Compound, Space group, System, Functional, Result
monoclinic NaSmP4O12, P21/c, -, r2SCAN, principal component of the electric field gradient at the sodium site 0.69 ×10²¹ V/m²; Na-site field-gradient asymmetry parameter 0.64; magnitude of CQ(Na) 1.73 MHz; highest NQR transition frequency for Na 0.925 MHz
TeO3, R-3c, -, r2SCAN, hydrostatic pressure coefficient of the energy gap 54.5 meV/GPa; calculated ∂Eg/∂(ln V) -5.69 eV; calculated volume deformation potential of the minimum direct band gap -6.17 eV; inverse volume compressibility 104 GPa
orthorhombic Cs2MoS4 (cesium tetrathiomolybdate), Pnma, -, r²SCAN+rVV10, calculated smallest direct gap 1.97 eV
tetragonal ScMgAl2, P4/mmm, -, r2SCAN, volume-normalised absorption cross-section of a small spherical particle in water over 400–700 nm 13 μm²/μm³; volume-normalised absorption cross-section of a small spherical particle in water over 700–1350 nm 5.3 μm²/μm³
tetragonal Cs2(N3)I, P4/mbm, -, r²SCAN+rVV10, effective hole mass parallel to the ab plane 3.5 m₀; c-axis hole effective mass 19 m₀
monoclinic Cs2Sn2Sb2Te, C2/m, Sn-119 Mossbauer data, r²SCAN+rVV10, Sn isomer shift relative to CaSnO3 or SnO2 2.58 mm/s; Mössbauer quadrupole splitting of tin 0.15 mm/s; principal component of the electric field gradient at the tin site -1.85 ×10²¹ V/m²; Sn-site field-gradient asymmetry parameter 0.12
K7O2IBr2, I4/mmm, -, r²SCAN+rVV10, calculated bandgap energy 1.31 eV
rhombohedral K3CeAc3O8, R-3m, -, r2SCAN, E(VB) − E(VB−1) 0.00 eV